{"formula": "AgH2P", "sg": "P3121", "xc": "DFT (r2SCAN)", "compression modulus [GPa]": 10}